DFT results

When a vacant P site complexed with In-site Cd in zinc-blende indium phosphide in No. 216 (charge 0, atom: Cd with 3 P at 2.49 Å, part of the defect) is calculated with PBEsol ΔSCF on r²SCAN geometries (remark: such values missed their lab check, which had only other elements; one k-point can split like atoms by about 0.3 eV), the Cd 3d core-level binding energy shift relative to substitutional Cd on the In site in charge state -1 is 0.70 eV.